Simulation summary

* 4H-SiC (space group P63mc), N on C's site next to P on Si's site, in its lowest form at each charge: r²SCAN (remark: the pair may not be bound; not checked against measurements) lowest principal elastic dipole moment at charge +2 and EF = Ev (positive sign: defect expands the lattice) -12.5 eV, elastic dipole P_mid (intermediate eigenvalue, positive for outward expansion of the crystal), charge +2, EF = VBM -3.2 eV, largest principal value of the elastic dipole tensor in charge state +2 with the Fermi level at the VBM (positive for lattice expansion) -3.2 eV
* monoclinic hafnia, B-for-Hf substitution, in its lowest form at each charge: r²SCAN (remark: not checked against measurements) lowest principal elastic dipole moment at charge -1 and EF = Ev (positive sign: defect expands the lattice) -5.2 eV, elastic dipole P_mid (intermediate eigenvalue, positive for outward expansion of the crystal), charge -1, EF = VBM 2.4 eV, largest principal value of the elastic dipole tensor in charge state -1 with the Fermi level at the VBM (positive for lattice expansion) 8.0 eV